{"compound": "freestanding (101)-oriented tetragonal ZrO2 (P42/nmc) thin film with a thickness of 3 cation layers", "system": "indexed on a 3.6 × 3.6 × 5.2 Å cell, with 4 H2O taken up on each face per 45 Å² cell", "method": "one-shot HSE06 on r2SCAN+rVV10 orbitals and geometries", "remark": "not checked against measurements", "energy with respect to the bulk monoclinic (P21/c) phase and isolated H2O at 0 K [meV per cation]": 9.1, "E_rel of the parent crystal (reference: bulk monoclinic P21/c) [meV per cation]": 96.6}
{"compound": "amorphous SiO2 with 4.1 OH per nm²", "system": "reaction O-[C2H6ClSi]* + MoCl5 → O-MoCl4* + [C2H6ClSi]Cl at a full inhibitor layer of dichlorodimethylsilane (bound by SiMe2Cl2 + H* → SiC2H6Cl* + HCl; 2.8 per nm²), 1.45 nm² cell, gas at 10 Pa", "method": "transition-state theory on rev-vdW-DF2//r2SCAN+rVV10", "remark": "not checked against measurements; an unconfirmed saddle; one patch of a glass that a learned potential made; the slab has a lower form; with estimated vibrations", "log10 of the rate constant from the adsorbed state in s⁻¹ at 400 °C": -7.7}
{"compound": "the gas-phase reaction SnH3(iBu) → SnH2 + isobutane", "method": "ωB97M(2)//PBE0-D3(BJ)", "remark": "not checked against measurements", "single-step enthalpy barrier at 298 K [kJ/mol]": 231.3}
{"compound": "clean W(110) surface", "system": "reaction [C4H10O3P]H* + HfCl4 → [C4H10O3P]HfCl3* + HCl at a full inhibitor layer of butylphosphonic acid (bound by BuPO3H2 → PC4H10O3* + ½ H2; 5.4 per nm²), 1.48 nm² cell, gas at 10 Pa", "method": "transition-state theory on optB88-vdW//r2SCAN+rVV10", "remark": "not checked against measurements; from a constrained structure, not a true saddle; the final products' energy is unknown; with estimated vibrations", "log10(r_net / s⁻¹) per site at 150 °C, competing reactions neglected": -33.4, "log10(r_net / s⁻¹) per site at 250 °C, competing reactions neglected": -27.2, "log10(r_net / s⁻¹) per site at 350 °C, competing reactions neglected": -22.9}
{"compound": "As + Re system (two neutral atoms in free space)", "system": "lowest electronic state found, spin-unrestricted", "method": "scalar-relativistic LDA", "remark": "unlike r2SCAN's", "difference between the numbers of majority- and minority-spin electrons at 1.4 Å": 2, "difference between the numbers of majority- and minority-spin electrons at 1.5 Å": 2, "difference between the numbers of majority- and minority-spin electrons at 1.6 Å": 2, "difference between the numbers of majority- and minority-spin electrons at 1.8 Å": 2}
{"compound": "AlH(CH3)2* on Al-terminated Al3Ti(110)", "method": "detailed balance with unit sticking on RPBE//rev-vdW-DF2", "remark": "the same calculation in rev-vdW-DF2 missed its lab check on binding energies; some starts fell apart, so it may be short-lived", "log10(k_des/s⁻¹) at 200 °C": 10.0, "log10(k_des/s⁻¹) at 300 °C": 11.3, "log10(k_des/s⁻¹) at 400 °C": 12.2}
{"compound": "activated complex in the gas-phase protolytic reaction between BCl3 and NH3 that yields BCl2NH2 and HCl", "system": "singlet path", "method": "ωB97X-D3(BJ)", "imaginary frequency ν‡ (absolute value) [1/cm]": 1012, "sum of Hirshfeld charges on the atoms of the first reactant [e]": -0.27}
{"compound": "gaseous SnMe2(OH)", "system": "name: hydroxodimethyltin", "method": "binary-encounter-Bethe (BEB) theory on Hartree-Fock orbitals with an ωB97M-V threshold", "remark": "not checked against measurements", "maximum total electron-impact ionization cross section [Å²]": 11.6, "electron energy at the ionization cross section maximum [eV]": 71}
{"compound": "Hf0.5Zr0.5O2 in the tetragonal P42/nmc phase with 12.5% tin substitution on the cation sublattice", "system": "stress-free, one quasi-random Hf14Zr14Sn4O64 cell", "method": "r2SCAN+rVV10", "remark": "not checked against measurements", "shortest pseudocubic lattice parameter [Å]": 5.070, "median of the three pseudocubic lattice parameters [Å]": 5.074, "largest of the three pseudocubic cell lengths [Å]": 5.240}
{"compound": "amorphous InGaZnO4", "system": "Ga atom (bonded to 4 O; 3.96 Å from the defect) at interstitial H (charge -1; as a hydroxyl; nearest metals Zn at 2.5 Å, Ga at 2.7 Å, Zn at 2.7 Å, In at 2.8 Å and Zn at 2.8 Å)", "method": "LAK on r2SCAN geometries", "remark": "such values missed their lab check; a learned potential made the glass; metals trap two of the electrons, and in HSE06 such forms are almost never as stable as charge +1; includes a lasting rearrangement of the glass", "gallium-71 quadrupolar coupling C_Q [MHz]": 17.1}
{"compound": "a-Ga2O3", "system": "Ga atom (with a share of the trapped electrons; neighbours O at 1.88, 1.90 and 1.91 Å; nearest metal Ga at 2.49 Å; 3.48 Å from the defect) at interstitial H (charge -1; as a hydroxyl; nearest metals Ga at 2.6 Å, Ga at 2.6 Å, Ga at 2.8 Å, Ga at 2.8 Å and Ga at 2.9 Å)", "method": "HSE06 ΔSCF on r2SCAN geometries", "remark": "not checked against measurements; a learned potential made the glass; metals trap two of the electrons, and in HSE06 such forms are almost never as stable as charge +1; without the cell's charged background, about 0.2 eV higher per unit of positive charge", "Ga 2p binding energy relative to the average for gallium in the defect-free film [eV]": -0.94}
{"compound": "Th segregant at the O-terminated Ir(111)/SiO2(0001) coincidence interface (SiO2 as α-quartz)", "system": "one solute atom per 0.83 nm², matched at 13:4 surface cells, rotated by 13.9°, SiO2 strained by -0.4% and -0.4%", "method": "r2SCAN", "remark": "this method missed its lab check; an idealized interface, with no sites tried inside the SiO2; the partner has distorted; the fracture surfaces are metastable; the bare oxygen-rich face may have a lower form", "Rice-Wang change in work of separation per solute atom, solute on the Ir fracture surface (negative if embrittling) [eV]": 3.43, "W_sep(segregated) − W_sep(clean), solute on the Ir free surface [J/m²]": 0.66}
{"compound": "a free-standing (-111) film of 6 cation layers cut from monoclinic (P21/c) HfO2", "system": "bare, doped with 1 Zr for Hf per 44 Å² cell, dopants in the second cation layer", "method": "PBEsol on r2SCAN+rVV10 geometries", "remark": "the same calculation in r2SCAN+rVV10 missed its lab check", "segregation energy from the film's middle (negative if favorable) [eV per Zr]": 0.000}
{"compound": "amorphous Al2O3 with 7.2 OH per nm²", "system": "reaction [C2H3O2]* + Mo(PhEt)2 → [C2H3O2]Mo(PhEt)* + PhEt (Mo(PhEt)2 = bis(ethylbenzene)molybdenum) at a full inhibitor layer of acetic acid (bound by AcOH + OH* → C2H3O2* + H2O; 5.4 per nm²), less one molecule per cell,, 1.11 nm² cell", "method": "r2SCAN+rVV10", "remark": "not checked against measurements; a higher saddle may lie on the way; an unconfirmed saddle; one patch of a glass that a learned potential made; the reference layer relaxed to a lower form; the slab has a lower form", "apparent barrier (transition state vs. separated reactants) [eV]": 0.84, "activation energy Ea referenced to the adsorbed state [eV]": 1.49}
{"compound": "the aqueous cleavage of the Si-F bond of SiF3-F by H3PO4", "system": "3 further explicit waters, etchant at 1 mol/L, associative path", "method": "LC-ωPBE-D3(BJ)/SMD//B3LYP-D4", "remark": "this method missed its lab check; the change with temperature is unreliable", "per-bond log10 TST rate (rate in s⁻¹) for 1 M etchant at T = 80 °C": 4.8, "per-bond log10 TST rate (rate in s⁻¹) for 1 M etchant at T = 160 °C": 5.0}
{"compound": "dissociation of adsorbed CH2OH into adsorbed HCHO and H on Ir(211)", "method": "rev-vdW-DF2", "r(O···H) of the scissile bond in the transition structure [Å]": 1.38, "ν‡ (magnitude of the imaginary frequency, fixed slab) [1/cm]": 1161, "net QTAIM charge on the adsorbate in the transition state [e]": -0.21, "zero-point energy correction to the forward activation energy [eV]": -0.20}